crystal; system; method; remark; imaginary vibrational frequency with the remaining glass atoms frozen [1/cm]; distance between the attacked Si and the leaving H [Å]; Si–Cl distance (attacked atom to the molecule's Cl) [Å]; Cl(molecule)–H(transferred) distance [Å]; r(H···H) between the transferring and leaving atoms [Å]
amorphous hydrogenated silicon-rich nitride (SiN:H) with 13 atomic percent hydrogen (simulation cell Si52N56H16); reaction Si-H + HCl → Si-Cl + H2 of one molecule with one Si-H bond, at one 1.48 Å bond picked for a low transition state, with the attacked Si bonded to 1 H and 3 N, and the leaving H to 1 Si, at the transition state; r2SCAN+rVV10; the glass is a bond-switching model; 288; 1.76; 2.65; 1.90; 0.83